Computed values

## LiYCl4 (C2/m, No. 12), +1% uniaxial strain along [010]
HSE06+D3 results
remark: without LO-TO splitting
highest optical phonon frequency at Γ: 308 cm⁻¹

## Zr3V2Zn (P4/mmm, No. 123)
GGA-PBEsol results
remark: not the ground state; doubtful
lowest q = 0 optical phonon frequency ν_opt (minus sign if imaginary): 82.31 cm⁻¹